DFT results

When a hafnium–oxygen divacancy (V_Hf–V_O) in monoclinic hafnium(IV) oxide (P2₁/c) (3-fold Hf-coordinated O site, mean distance 2.08 Å, total magnetic moment 0 μB for q = 0 and 1 μB for q = -1, metastable configuration for q = 0) is calculated with HSE (remark: one charge is never the lowest (negative U); such values missed their lab check), the reorganisation energy λ for q = -1, starting at the q = 0 equilibrium geometry is 3.91 eV. We ran HSE on Tc on Si's site in α-quartz SiO2 (P3221) (net spin 4 μB at charge -1 and 3 μB at charge -2) (remark: such values missed their lab check) and found that its reorganisation energy λ for q = -1, starting at the q = -2 equilibrium geometry is 1.07 eV, its S_HR in charge state -1, from the geometry of charge state -2 is 36, its energy of the effective phonon mode at charge -1, 1D configuration coordinate for the -1/-2 transition is 22 meV, its reorganisation energy λ for q = -2, starting at the q = -1 equilibrium geometry is 1.09 eV, its S_HR in charge state -2, from the geometry of charge state -1 is 34 and its energy of the effective phonon mode at charge -2, 1D configuration coordinate for the -1/-2 transition is 24 meV.